DFT results

- AsBa$_{5}$Bi$_{2}$O [No. 36]: r2SCAN+rVV10 electrons per atom (filled shells, Ba 5p) 5.9, band centre from the Fermi level (filled shells, Ba 5p) -13.10 eV, electrons per atom (filled shells, Bi 6s) 1.9, band centre from the Fermi level (filled shells, Bi 6s) -9.54 eV, electrons per atom (filled shells, Bi 6p) 4.6, band centre from the Fermi level (filled shells, Bi 6p) -0.90 eV
- Bi$_{4}$Ca$_{2}$HfSc [No. 10]: r2SCAN+rVV10 bulk modulus 52 GPa
- Cl$_{6}$Fr$_{2}$PuRb [No. 225]: r2SCAN+rVV10 site moments (Pu) 4.68 μB
- HfNa$_{3}$S$_{8}$Sm$_{3}$ [No. 166]: HSE (remark: 4f levels left out) calculated band gap 2.78 eV
- C$_{12}$H$_{32}$Br$_{2}$CuO$_{10}$ [No. 2]: r2SCAN+rVV10 mean Bader charge (Cu) 1.01 e, mean Bader charge (H) 0.19 e, mean Bader charge (C) 0.49 e, mean Bader charge (O) -1.18 e, mean Bader charge (Br) -0.59 e
- CsCoO2 [Cmce]: r2SCAN+U volume 19.3 Å³/atom
- olivine Co$_{2}$O$_{4}$Si: r2SCAN+U bulk modulus 148 GPa; vs observed: bulk modulus 148 GPa
- Hf2RuAu3 [P4mm]: r²SCAN mean interband ε2 from 800 to 2500 nm 22
- GaS$_{5}$Sc$_{6}$ [No. 12]: r²SCAN elastic constant (C46) 21.6 GPa
- omeiite (As$_{2}$Os), osmium-189 Mössbauer spectra: r²SCAN isomer shift against a source of ¹⁸⁹Ir (Os) 0.71 mm/s
- Al$_{2}$Ir$_{2}$Mn$_{2}$TaZr [No. 115]: r²SCAN net magnetic moment 0.00 μB/atom
- Tl2PaSb2Se6 [C2/m]: r2SCAN+rVV10 electrons per atom (filled shells, Sb 5s) 1.9, band centre from the valence band top (filled shells, Sb 5s) -8.97 eV, electrons per atom (filled shells, Sb 5p) 2.3, electrons per atom (filled shells, Se 4p) 4.5, band centre from the valence band top (filled shells, Se 4p) -3.27 eV
- Sc5Ni2Sn [I4/mcm]: r²SCAN field gradient Vzz (Ni) -3.87 ×10²¹ V/m², field gradient's asymmetry (Ni) 0.18, quadrupole coupling size (Ni) 15.1 MHz, highest NQR line (Ni) 7.61 MHz, field gradient Vzz (Sn) -3.70 ×10²¹ V/m², field gradient's asymmetry (Sn) 0.00
- IrO$_{3}$Rb [No. 63]: r²SCAN states at Fermi level with spin-orbit coupling 0.38 per eV per atom, cohesive energy with spin-orbit coupling 4.32 eV/atom
- O$_{6}$PtRaTe [No. 149]: r²SCAN electrons per atom (filled shells, O 2p) 5.0, band centre from the valence band top (filled shells, O 2p) -3.22 eV
- BiPSn [No. 12]: r2SCAN+rVV10 resistivity times mean free path along worst axis 23.5 ×10⁻¹⁶ Ω m²
- C8H20N22O6 [P-1]: r2SCAN+rVV10 volume 8.7 Å³/atom
- AlO$_{9}$Sr$_{3}$Ti$_{2}$ [No. 164]: r²SCAN reflectance (450 nm) 14 %, reflectance (550 nm) 12 %, reflectance (633 nm) 10 %, reflectance (650 nm) 10 %
- BiMgO$_{12}$P$_{3}$Ti [No. 161]: r²SCAN shear modulus 60.6 GPa, Young's modulus 153 GPa, Poisson ratio 0.26, density 4.22 g/cm³, hydrostatic bulk modulus 101 GPa, universal anisotropy index 0.32
- Ba$_{2}$NbS$_{6}$Ti [No. 166]: r²SCAN formation energy -1.83 eV/atom
- Bi$_{14}$Br$_{16}$Pd [No. 2]: r2SCAN+rVV10 mean Bader basin volume (Bi) 30.8 Å³, mean Bader basin volume (Pd) 20.3 Å³, mean Bader basin volume (Br) 38.5 Å³
- InSc$_{2}$ [No. 189]: r²SCAN resistivity times mean free path along worst axis 62.4 ×10⁻¹⁶ Ω m², spin polarisation of current 37 %
- Al$_{9}$Ba$_{3}$Pd$_{2}$ [No. 71]: r²SCAN elastic constant (C11) 124 GPa, elastic constant (C12) 37.8 GPa, elastic constant (C13) 33.4 GPa, elastic constant (C22) 74.7 GPa, elastic constant (C23) 15.2 GPa, elastic constant (C33) 134 GPa
- C$_{14}$H$_{16}$Cu$_{2}$I$_{2}$N$_{2}$S [No. 2]: r2SCAN+rVV10 formation energy -0.08 eV/atom
- AgInO$_{8}$Se$_{2}$ [No. 12]: r²SCAN elastic constant (C11) 60.7 GPa, elastic constant (C12) 33.9 GPa, elastic constant (C13) 24.1 GPa, elastic constant (C22) 136 GPa, elastic constant (C23) 43.3 GPa, elastic constant (C33) 57.5 GPa
- Cl$_{4}$PdRbTl [No. 47]: r2SCAN+rVV10 distance to the next valence band 0.15 eV
- CoHf$_{5}$Zn$_{4}$ [No. 123]: r²SCAN states at the Fermi level per eV per atom of its element (Hf 5d) 0.96, states at the Fermi level per eV per atom of its element (Co 3d) 0.42, states at the Fermi level per eV per atom of its element (Zn 3d) 0.013
- HgMnTe$_{2}$ [No. 160]: r2SCAN+rVV10 permittivity at 633 nm (ε1) -0.28, permittivity at 633 nm (ε2) 13
- NScSnTi [No. 186]: r²SCAN absorption of a small sphere in water (400 to 700 nm) 15 μm²/μm³, absorption of a small sphere in water (700 to 1350 nm) 5.9 μm²/μm³
- Ni4AgZn5 [P4/mmm]: r²SCAN unscreened plasma energy of free electrons 6.34 eV, least unscreened plasma energy over polarisations 5.83 eV, lowest plasmon 12.49 eV, plasmonic quality −ε1/ε2 at 633 nm 0.73, sunlight absorbed by an opaque piece 35 %, daylight through a 10 nm film 38 %
- F$_{6}$ScV [No. 225]: r2SCAN+U net magnetic moment 0.00 μB/atom
- CsSe$_{5}$TiU [No. 51]: r2SCAN+rVV10 formation energy -1.41 eV/atom